Calculated properties

| crystal | symmetry | functional | density of states within about 0.4 eV of the Fermi level [states/eV per atom] |
|---|---|---|---|
| Sn4Te5Se3 | #156 | rVV10 | 0.591 |
| TiV5Al2C4 | P3m1 | mBEEF | 0.432 |